Simulation summary

[transition-state theory on optB88-vdW//r²SCAN+rVV10] bare TiN(100), reaction Ru(EtCp)2 → C14H17Ru* + H* (by C-H scission, on the surface's metal atoms; Ru(EtCp)2 = bis(ethylcyclopentadienyl)ruthenium) at a full inhibitor layer of 1-octanethiol (bound by OctSH → C8H17S* + ½ H2; 5.6 per nm²), less one molecule per cell,, 1.78 nm² cell, gas at 10 Pa (remark: not checked against measurements; from a constrained structure, not a true saddle; the final products' energy is unknown; the reference layer relaxed to a lower form; with estimated vibrations): log10(net TOF / s⁻¹) at 150 °C, without competing reactions = -27.7, log10(net TOF / s⁻¹) at 250 °C, without competing reactions = -22.6, log10(net TOF / s⁻¹) at 350 °C, without competing reactions = -19.1
[transition-state theory on HSE06-D3(BJ)//r²SCAN+rVV10] a-HfO2 (6.7 OH/nm²), (cyclopentadienyl)tris(dimethylamido)zirconium adsorbed on a full inhibitor layer of butanethiol (bound by BuSH + OH* → C4H9S* + H2O; 3.3 per nm²), supercell area of 1.19 nm² (remark: not checked against measurements; one patch of a glass that a learned potential made; with estimated vibrations): Arrhenius activation energy Ea,des for desorption of the intact molecule, T = 250 °C = 0.71 eV, log10 of the rate coefficient for molecular desorption in s⁻¹ at 150 °C = 10.5, log10 of the rate coefficient for molecular desorption in s⁻¹ at 250 °C = 12.1